{"formula": "Cd2ZrSnO6", "sg": "P4/mmm, #123", "xc": "DFT-PBEsol", "remark": "doubtful", "DOS within ~0.2 eV of EF [states/eV per atom]": 0.062}
{"formula": "CaZn2Sb2", "sg": "P-3m1", "xc": "DFT-PBEsol", "DOS within ~0.2 eV of EF [states/eV per atom]": 0.028}
{"formula": "Au3Sb", "sg": "P-6m2, #187", "xc": "optB88-vdW", "DOS within ~0.2 eV of EF [states/eV per atom]": 0.360}
{"formula": "Ir3Co7", "sg": "P3m1, #156", "case": "under 10 GPa pressure", "xc": "DFT-r2SCAN", "DOS within ~0.2 eV of EF [states/eV per atom]": 0.849, "degree of spin polarisation around EF [%]": -37.38, "max. atomic spin moment ms [μ_B]": 1.973}
{"formula": "NbCrSi", "sg": "P-62m, #189", "case": "uniaxial strain ∥ [11-20]: +1.6%, transverse dimensions constant", "xc": "DFT-PBEsol", "DOS within ~0.2 eV of EF [states/eV per atom]": 0.534, "energy difference ΔE with respect to the unstrained lattice [meV per atom]": 3.844, "σ (uniaxial, tension positive) [GPa]": 5.817}
{"formula": "FeSbCl", "sg": "Pmn2_1, #31", "case": "in the unit cell of FeBiCl", "xc": "DFT-PBEsol", "DOS within ~0.2 eV of EF [states/eV per atom]": 0.867, "degree of spin polarisation around EF [%]": -48.76, "max. atomic spin moment ms [μ_B]": 2.523}
{"formula": "Ni3Au3Al2", "sg": "R3m, #160", "case": "under 20 GPa pressure", "xc": "optB88-vdW", "DOS within ~0.2 eV of EF [states/eV per atom]": 0.474}
{"formula": "La2NP", "sg": "R-3m, #166", "case": "(0001) plane strained biaxially by -4.5%", "xc": "DFT-PBE", "DOS within ~0.2 eV of EF [states/eV per atom]": 0.231, "avg. Fermi velocity vF [10⁵ m/s]": 3.481, "energy difference ΔE with respect to the unstrained lattice [meV per atom]": 49.21, "direction-averaged in-plane stress σip (positive for tension) [GPa]": -7.745}
{"formula": "HgBa2FeO4", "sg": "P4/mmm, #123", "xc": "RPBE+U", "DOS within ~0.2 eV of EF [states/eV per atom]": 0.125, "degree of spin polarisation around EF [%]": 54.16, "max. atomic spin moment ms [μ_B]": 3.711}
{"formula": "MoVS4", "sg": "P-6m2, #187", "case": "(0001) plane strained biaxially by +1%", "xc": "DFT (LDA)", "DOS within ~0.2 eV of EF [states/eV per atom]": 0.513, "degree of spin polarisation around EF [%]": -9.83, "max. atomic spin moment ms [μ_B]": 0.146, "energy difference ΔE with respect to the unstrained lattice [meV per atom]": 3.194, "direction-averaged in-plane stress σip (positive for tension) [GPa]": 2.922}
{"formula": "RuWO5", "sg": "Amm2", "case": "+1.5% biaxial strain in the (010) plane", "xc": "DFT-r2SCAN", "DOS within ~0.2 eV of EF [states/eV per atom]": 0.275, "energy difference ΔE with respect to the unstrained lattice [meV per atom]": 9.161, "direction-averaged in-plane stress σip (positive for tension) [GPa]": 7.679}
{"formula": "NbMoN2", "sg": "P-3m1, #164", "case": "(11-20) plane strained biaxially by +3%", "xc": "WC", "DOS within ~0.2 eV of EF [states/eV per atom]": 0.427}